Calculated properties

Q: What does rev-vdW-DF2 give for the neutral tungsten vacancy (site 2 of 4) in TaW<sub>4</sub>S<sub>9</sub>Te (space group R3m, no. 160) (45-atom cell)?
A: The density of states N(E) averaged over approximately E<sub>F</sub> ± 0.4 eV is 0.231 states/eV per atom.

Q: What does DFT-HSE06 give for ScSnTe (space group P4/nmm, no. 129)?
A: The density of states N(E) averaged over approximately E<sub>F</sub> ± 0.4 eV is 0.337 states/eV per atom.

Task: estimate the DFT (LDA) result for a neutral H interstitial in TaMoS2Te2 (space group Pm) (24-atom cell) (remark: doubtful: the average over energy may be far from the value at the Fermi level itself, and can even change the other way).
Answer: density of states N(E) averaged over approximately E<sub>F</sub> ± 0.4 eV 0.496 states/eV per atom

Task: estimate the TM result for neutral nitrogen at an interstitial site in Ca<sub>2</sub>ScPd<sub>4</sub>Ge<sub>3</sub> (space group P-4m2, no. 115) (30-atom cell).
Answer: density of states N(E) averaged over approximately E<sub>F</sub> ± 0.4 eV 0.537 states/eV per atom

Q: What does r2SCAN+D3(BJ) give for a neutral S-on-Se antisite (site 3 of 4) in TaPt2S2Se4 (space group Cm) (27-atom cell)?
A: The density of states N(E) averaged over approximately E<sub>F</sub> ± 0.4 eV is 0.312 states/eV per atom.

Q: What does DFT-r2SCAN give for the neutral tellurium vacancy (3-fold site) in Cr<sub>4</sub>AlTe<sub>8</sub> (space group F-43m, no. 216) (26-atom cell)?
A: The density of states N(E) averaged over approximately E<sub>F</sub> ± 0.4 eV is 0.264 states/eV per atom, the near-E<sub>F</sub> spin polarization is 60.83 %, the net magnetic moment of the simulation cell (spin only) is 24.03 Bohr magnetons and the maximum spin magnetic moment on a single atom is 3.494 Bohr magnetons.

Task: estimate the TM result for a neutral nickel-on-iridium antisite defect (8-fold site) in Ir<sub>2</sub>RhNiAl<sub>4</sub> (space group P4mm, no. 99) (32-atom cell).
Answer: density of states N(E) averaged over approximately E<sub>F</sub> ± 0.4 eV 0.354 states/eV per atom

Q: What does optB88-vdW give for the neutral hafnium vacancy (13-fold site) in Hf<sub>6</sub>IrSb<sub>2</sub> (space group P31m, no. 157) (27-atom cell)?
A: The density of states N(E) averaged over approximately E<sub>F</sub> ± 0.4 eV is 0.792 states/eV per atom.

Q: What does DFT-HSE06 give for platinum replacing iridium in TaIrNiZn (space group I-4m2, no. 119) (1 in 8)?
A: The density of states N(E) averaged over approximately E<sub>F</sub> ± 0.4 eV is 0.435 states/eV per atom.

Q: What does DFT-r2SCAN give for silver replacing gold in L10 AuCu (space group P4/mmm, no. 123) (25% Ag)?
A: The density of states N(E) averaged over approximately E<sub>F</sub> ± 0.4 eV is 0.287 states/eV per atom.

Q: What does SG4 give for HgMoNiIr (space group I4/mmm)?
A: The density of states N(E) averaged over approximately E<sub>F</sub> ± 0.4 eV is 0.607 states/eV per atom and the E<sub>mix</sub> (ref. HgMoIr<sub>2</sub> and HgMoNi<sub>2</sub>, both P4/mmm) is -2.589 meV/atom.

Q: What does DFT-HSE06 give for silver replacing silicon in orthorhombic platinum silicide (space group Pnma, no. 62) (1 in 16)?
A: The density of states N(E) averaged over approximately E<sub>F</sub> ± 0.4 eV is 0.172 states/eV per atom.

Q: What does PBEsol+D3(BJ)+U give for europium replacing barium in barium disilicide (space group P6/mmm, no. 191) (1 in 12)?
A: The density of states N(E) averaged over approximately E<sub>F</sub> ± 0.4 eV is 0.523 states/eV per atom, the near-E<sub>F</sub> spin polarization is -0.10 %, the net magnetic moment of the simulation cell (spin only) is 7.029 Bohr magnetons and the maximum spin magnetic moment on a single atom is 6.724 Bohr magnetons.

Task: estimate the DFT-r2SCAN result for Ni substituting for Au (site 1 of 2) in Au3Ag12Cu (space group P4/mmm) (1 in 6).
Answer: density of states N(E) averaged over approximately E<sub>F</sub> ± 0.4 eV 0.322 states/eV per atom

Task: estimate the DFT-r2SCAN result for the neutral calcium vacancy (8-fold site) in Ca<sub>3</sub>Au<sub>4</sub>Sn (space group R-3m, no. 166) (32-atom cell).
Answer: density of states N(E) averaged over approximately E<sub>F</sub> ± 0.4 eV 0.355 states/eV per atom

Q: What does DFT-PBEsol give for a neutral scandium-on-manganese antisite defect in ScMnAl (space group Imma, no. 74) (36-atom cell) (remark: doubtful)?
A: The density of states N(E) averaged over approximately E<sub>F</sub> ± 0.4 eV is 0.975 states/eV per atom, the near-E<sub>F</sub> spin polarization is -0.49 %, the net magnetic moment of the simulation cell (spin only) is 2.631 Bohr magnetons and the maximum spin magnetic moment on a single atom is 2.218 Bohr magnetons.

Q: What does DFT-r2SCAN give for tellurium replacing boron in AlB2-type niobium diboride (space group P6/mmm, no. 191) (1 in 16)?
A: The density of states N(E) averaged over approximately E<sub>F</sub> ± 0.4 eV is 0.385 states/eV per atom.

Q: What does DFT-r2SCAN give for a neutral Ti-on-Ge antisite in TiIrGe (space group Pnma) (24-atom cell)?
A: The density of states N(E) averaged over approximately E<sub>F</sub> ± 0.4 eV is 0.616 states/eV per atom.

Q: What does DFT-r2SCAN give for Au4Ag (space group I4/mmm)?
A: The density of states N(E) averaged over approximately E<sub>F</sub> ± 0.4 eV is 0.246 states/eV per atom.

Q: What does DFT-r2SCAN give for silver replacing nickel (site 2 of 7) in CoNi<sub>7</sub>Ge<sub>4</sub> (space group Pm, no. 6) (1 in 14)?
A: The density of states N(E) averaged over approximately E<sub>F</sub> ± 0.4 eV is 0.493 states/eV per atom.

Task: estimate the OFR2 result for the neutral molybdenum vacancy in TaWMo<sub>2</sub> (space group P4/mmm, no. 123) (32-atom cell).
Answer: density of states N(E) averaged over approximately E<sub>F</sub> ± 0.4 eV 0.589 states/eV per atom

Task: estimate the vdW-DF-cx result for oxygen replacing nitrogen (next to 3 Ta and 3 V) in TaNbV<sub>2</sub>N<sub>4</sub> (space group P-6m2, no. 187) (1 in 16).
Answer: density of states N(E) averaged over approximately E<sub>F</sub> ± 0.4 eV 0.313 states/eV per atom

Q: What does DFT-PBEsol give for Sc<sub>6</sub>Mn<sub>3</sub>Al<sub>2</sub>GaC<sub>3</sub> (space group C2/m, no. 12)?
A: The density of states N(E) averaged over approximately E<sub>F</sub> ± 0.4 eV is 0.447 states/eV per atom and the E<sub>mix</sub> (ref. Sc<sub>2</sub>MnGaC and Sc<sub>2</sub>MnAlC, both P4/mmm) is -1.192 meV/atom.

Task: estimate the HISS result for HfTa<sub>2</sub>Nb<sub>3</sub>N<sub>6</sub> (space group P-6m2, no. 187).
Answer: density of states N(E) averaged over approximately E<sub>F</sub> ± 0.4 eV 0.134 states/eV per atom

Q: What does DFT-r2SCAN give for ordered Zr<sub>0.75</sub>Ti<sub>0.25</sub>N (space group P-1, no. 2)?
A: The density of states N(E) averaged over approximately E<sub>F</sub> ± 0.4 eV is 0.378 states/eV per atom.

Q: What does DFT-PBEsol give for Y<sub>2</sub>Sc<sub>6</sub>O (space group Fm-3m, no. 225)?
A: The density of states N(E) averaged over approximately E<sub>F</sub> ± 0.4 eV is 1.405 states/eV per atom.

Task: estimate the DFT-PBEsol result for scandium replacing nickel in Ni<sub>2</sub>In<sub>3</sub> (space group P-3m1, no. 164) (16.7% Sc).
Answer: density of states N(E) averaged over approximately E<sub>F</sub> ± 0.4 eV 0.446 states/eV per atom

Task: estimate the DFT-PBEsol result for Hf<sub>3</sub>ZnGa<sub>3</sub> (space group C2/m, no. 12).
Answer: density of states N(E) averaged over approximately E<sub>F</sub> ± 0.4 eV 0.495 states/eV per atom

Q: What does DFT-PBEsol give for a neutral ruthenium-on-magnesium antisite defect in MgRuO<sub>4</sub> (space group Pnc2, no. 30) (24-atom cell)?
A: The density of states N(E) averaged over approximately E<sub>F</sub> ± 0.4 eV is 0.656 states/eV per atom.

Task: estimate the r2SCAN+rVV10 result for Cu<sub>4</sub>GaP<sub>10</sub> (space group R3m, no. 160).
Answer: density of states N(E) averaged over approximately E<sub>F</sub> ± 0.4 eV 0.328 states/eV per atom

Q: What does DFT-PBEsol give for Ag substituting for Ti in B2 TiCo (space group Pm-3m) (6.25% Ag)?
A: The density of states N(E) averaged over approximately E<sub>F</sub> ± 0.4 eV is 1.041 states/eV per atom, the near-E<sub>F</sub> spin polarization is 9.35 %, the net magnetic moment of the simulation cell (spin only) is 7.19 Bohr magnetons and the maximum spin magnetic moment on a single atom is 0.689 Bohr magnetons.

Task: estimate the DFT-PBEsol result for manganese replacing titanium in Ti<sub>2</sub>VAu (space group P4<sub>2</sub>/mmc, no. 131) (1 in 16).
Answer: density of states N(E) averaged over approximately E<sub>F</sub> ± 0.4 eV 1.068 states/eV per atom, near-E<sub>F</sub> spin polarization -0.50 %, net magnetic moment of the simulation cell (spin only) 0.944 Bohr magnetons and maximum spin magnetic moment on a single atom 1.626 Bohr magnetons